## MgCdZn3S5 (R3m, #160)
MACE-MPA-0+D3(BJ) (machine-learned potential) results
lowest optical phonon frequency at Γ (imaginary shown as negative): 36.64 cm^-1

## GeSn2N4 (P21/m, #11), +1.8% shear strain between [100] and [010]
MACE-MPA-0 (machine-learned potential) results
lowest optical phonon frequency at Γ (imaginary shown as negative): 67.29 cm^-1